Formula; Symmetry; System; Functional; Remark; Result
SrCa5Mg4; P4/mmm; -; HSE06; doubtful: it includes the strain energy of another functional's geometry; heat of formation 0.0 eV atom⁻¹
tetragonal Zr2MgAs2; P4/mbm; -; HSE03; -; theoretical E_g 0.0 eV
cubic Zn4PdSc; F-43m; neutral scandium vacancy defect, supercell size: 24 atoms; MVS; doubtful; near-Fermi-level density of states (DOS, window half-width ≈ 0.4 eV) 0.419 states/eV per atom
orthorhombic IrBaAs2; Cmcm; -; PET-OMAD-S (machine-learned potential); -; heat of formation -0.7 eV atom⁻¹